DFT results

Task: estimate the r2SCAN+rVV10 shifted to the HSE06 gap result for C12H4O2S5 [P-1].
Answer: index of refraction at 589 nm along a principal axis tilted 4° from a 1.69, refractive index at 589 nm in a direction 36° from the b axis 2.31 and refractive index at 37° from [001] at a wavelength of 589 nm 3.17

Q: What does r2SCAN shifted to the HSE06 gap give for Cu4(NH3)(CN2)2 [P63mc]?
A: The refractive index for 589 nm light polarised normal to the c axis is 2.36 and the refractive index along the c axis at 589 nm is 2.56.

Q: What does r2SCAN shifted to the HSE06 gap give for KBa2ReO6 [P21/c]?
A: The refractive index at 9° from [001] at a wavelength of 589 nm is 2.16, the refractive index along the b axis at 589 nm is 2.18 and the refractive index at 589 nm nearly normal to the bc plane is 2.18.

Q: What does r2SCAN+rVV10 shifted to the HSE06 gap give for C6H6BiCl4N3 [P-1]?
A: The index of refraction at 589 nm along a principal axis tilted 30° from a is 1.79, the refractive index at 589 nm for light polarized nearly perpendicular to the ab plane is 1.99 and the refractive index at 589 nm in a direction 25° from the b axis is 2.08.

Task: estimate the r2SCAN shifted to the HSE06 gap result for BiMoO4Br [C2/m].
Answer: refractive index along the b axis at 589 nm 2.13, refractive index along the c axis at 589 nm 2.27 and index of refraction for 589 nm light polarized perpendicular to the bc-plane 2.36

Task: estimate the r2SCAN+U+rVV10 shifted to the HSE06 gap result for CrNbI6 [Cm].
Answer: index of refraction at 589 nm along a principal axis tilted 43° from a 2.56, refractive index along the b axis at 589 nm 2.75 and refractive index at 44° from [001] at a wavelength of 589 nm 3.23

Q: What does r2SCAN shifted to the HSE06 gap give for CaScAlSiO6 [P21/c]?
A: The index of refraction at 589 nm along a principal axis tilted 50° from a is 1.73, the refractive index at 34° from [001] at a wavelength of 589 nm is 1.75 and the refractive index along the b axis at 589 nm is 1.75.

Q: What does r2SCAN shifted to the HSE06 gap give for Y2VO4(AsO4) [I-4m2]?
A: The refractive index for 589 nm light polarised normal to the c axis is 1.89 and the refractive index along the c axis at 589 nm is 2.04.

Q: What does r2SCAN shifted to the HSE06 gap give for CaLaPH2 [Cmcm]?
A: The refractive index n_a at 589 nm is 3.50, the refractive index along the b axis at 589 nm is 3.73 and the refractive index along the c axis at 589 nm is 3.43.

Q: What does r2SCAN+rVV10 shifted to the HSE06 gap give for Cs3NaTe2 [Ibam]?
A: The refractive index n_a at 589 nm is 2.20, the refractive index along the b axis at 589 nm is 2.15 and the refractive index along the c axis at 589 nm is 2.13.

Task: estimate the r2SCAN+rVV10 shifted to the HSE06 gap result for InGaAl2Cl8 [P-3m1].
Answer: refractive index for 589 nm light polarised normal to the c axis 1.71 and refractive index along the c axis at 589 nm 1.77

Task: estimate the r2SCAN shifted to the HSE06 gap result for alpha-tellurium(IV) oxide [P41212].
Answer: refractive index for 589 nm light polarised normal to the c axis 2.25 and refractive index along the c axis at 589 nm 2.37
As measured, it has a refractive index of 2.26 (in the basal plane) and a refractive index of 2.4119 (paratellurite, single crystal, at 632.8 nm, along c).

Q: What does r2SCAN+rVV10 shifted to the HSE06 gap give for Rb3Ho2SbTe6 [C2/m]?
A: The index of refraction at 589 nm for light polarized perpendicular to the ab-plane is 2.88, the refractive index along the b axis at 589 nm is 3.43 and the refractive index n_a at 589 nm is 3.43.

Task: estimate the r2SCAN+rVV10 shifted to the HSE06 gap result for BaCa2MgSe4 [Cmcm].
Answer: refractive index n_a at 589 nm 2.35, refractive index along the b axis at 589 nm 2.35 and refractive index along the c axis at 589 nm 2.33

Task: estimate the r2SCAN+rVV10 shifted to the HSE06 gap result for Os(NH3)4(NO)Cl3 [I4mm].
Answer: refractive index for 589 nm light polarised normal to the c axis 1.71 and refractive index along the c axis at 589 nm 2.22

Q: What does r2SCAN+rVV10 shifted to the HSE06 gap give for Y3SeBr4Cl3 [P3m1]?
A: The refractive index for 589 nm light polarised normal to the c axis is 1.98 and the refractive index along the c axis at 589 nm is 1.91.